First-principles data

## (Al2O3)0.18(HfO2)0.347(WO3)0.32(Nb2O5)0.153 glass
r²SCAN+rVV10 results
remark: a learned potential made the glass
density: 5.617 g/cm^3
modulus of elasticity in tension: 78.2 GPa
mean cationic coordination number ⟨CN⟩: 5.21
mean bond distance: 1.926 Å
E_form: -2.93 eV per atom

## non-crystalline Mo55W34Al11 (at.%)
r²SCAN results
remark: a learned potential made the glass
density: 12.21 g/cm^3
mean coordination: 12.8
mean bond distance: 2.864 Å
E_form: 0.285 eV per atom

## (GeO2)0.73(SiO2)0.19(TeO2)0.08 glass
r²SCAN+rVV10 results
remark: a learned potential made the glass
density: 3.577 g/cm^3
modulus of elasticity in tension: 46.8 GPa
mean cationic coordination number ⟨CN⟩: 4.02
mean bond distance: 1.741 Å
E_form: -1.90 eV per atom

## Al0.5Si0.35La0.15O1.198N0.318 glass
a learned potential results
density: 3.503 g/cm^3
number density of atoms: 78.34 atoms/nm³
mean cationic coordination number: 4.631

## amorphous Si67P20Zr13 oxide
r²SCAN+rVV10 results
remark: a learned potential made the glass
density: 2.654 g/cm^3
modulus of elasticity in tension: 68.5 GPa
mean cationic coordination number ⟨CN⟩: 4.22
mean bond distance: 1.682 Å
E_form: -2.90 eV per atom

## (In2O3)0.378(Ga2O3)0.303(SnO2)0.319 glass
r²SCAN+rVV10 results
remark: a learned potential made the glass
density: 6.281 g/cm^3
modulus of elasticity in tension: 110 GPa
mean cationic coordination number ⟨CN⟩: 5.32
mean bond distance: 2.058 Å
E_form: -1.84 eV per atom

## As6Sb17Te40Se37 glass (at.%)
r²SCAN+rVV10 results
remark: a learned potential made the glass
density: 5.329 g/cm^3
modulus of elasticity in tension: 17.8 GPa
mean coordination: 2.42
mean bond distance: 2.684 Å
E_form: -0.0148 eV per atom

## (SiO2)0.82(Al2O3)0.124(CaO)0.056 glass
r²SCAN+rVV10 results
remark: a learned potential made the glass
density: 2.418 g/cm^3
modulus of elasticity in tension: 73.9 GPa
mean cationic coordination number ⟨CN⟩: 4.15
mean bond distance: 1.719 Å
E_form: -3.02 eV per atom

## Ge44As25S31 glass (at.%)
r²SCAN+rVV10 results
remark: a learned potential made the glass
density: 4.237 g/cm^3
modulus of elasticity in tension: 44.0 GPa
mean coordination: 3.14
mean bond distance: 2.404 Å
E_form: -0.0583 eV per atom

## (SnO2)0.781(SiO2)0.15(In2O3)0.07 glass
r²SCAN+rVV10 results
remark: a learned potential made the glass
density: 6.048 g/cm^3
modulus of elasticity in tension: 111 GPa
mean cationic coordination number ⟨CN⟩: 5.62
mean bond distance: 2.036 Å
E_form: -1.90 eV per atom

## (SiO2)0.578(SrO)0.353(Al2O3)0.07 glass
a learned potential results
density: 3.165 g/cm^3
number density of atoms: 67.76 atoms/nm³
mean cationic coordination number: 4.997

## (HfO2)0.863(Al2O3)0.053(MgO)0.084 glass
r²SCAN+rVV10 results
remark: a learned potential made the glass
density: 8.786 g/cm^3
modulus of elasticity in tension: 158 GPa
mean cationic coordination number ⟨CN⟩: 6.21
mean bond distance: 2.079 Å
E_form: -3.64 eV per atom

## Ge14Sb6Te68Se12 glass (at.%)
r²SCAN+rVV10 results
remark: a learned potential made the glass
density: 5.377 g/cm^3
modulus of elasticity in tension: 17.3 GPa
mean coordination: 2.44
mean bond distance: 2.695 Å
E_form: 0.0319 eV per atom

## Hf0.88Sr0.12O1.586N0.196 glass
r²SCAN+rVV10 results
remark: a learned potential made the glass
density: 8.948 g/cm^3
modulus of elasticity in tension: 140 GPa
mean cationic coordination number ⟨CN⟩: 6.33
mean bond distance: 2.179 Å
E_form: -3.47 eV per atom

## 60GeO2·14.7SiO2·5.3La2O3·20TeO2 glass
r²SCAN+rVV10 results
remark: a learned potential made the glass
density: 4.341 g/cm^3
modulus of elasticity in tension: 60.0 GPa
mean cationic coordination number ⟨CN⟩: 4.45
mean bond distance: 1.904 Å
E_form: -1.96 eV per atom

## Ge30Sb37Se33 glass (at.%)
r²SCAN+rVV10 results
remark: a learned potential made the glass
density: 5.331 g/cm^3
modulus of elasticity in tension: 29.9 GPa
mean coordination: 3.06
mean bond distance: 2.627 Å
E_form: -0.0162 eV per atom